Computed values

HSE06 with spin–orbit coupling gives conduction-band electrons in K$_{4}$OBr$_{2}$ in I4/mmm a thermoelectric power at 900 K and a carrier density of 1e+18 cm⁻³ of -526 uV/K, a thermoelectric power at 900 K and a carrier density of 1e+19 cm⁻³ of -330 uV/K and a thermoelectric power at 900 K and a carrier density of 1e+20 cm⁻³ of -150 uV/K. HSE06 with spin–orbit coupling predicts that free holes in K$_{2}$TiO$_{3}$ in Cmcm has a thermoelectric power at 900 K and a carrier density of 1e+18 cm⁻³ of 824 uV/K, a thermoelectric power at 900 K and a carrier density of 1e+19 cm⁻³ of 626 uV/K, a thermoelectric power at 900 K and a carrier density of 1e+20 cm⁻³ of 428 uV/K and a thermoelectric power at 900 K and a carrier density of 1e+21 cm⁻³ of 234 uV/K.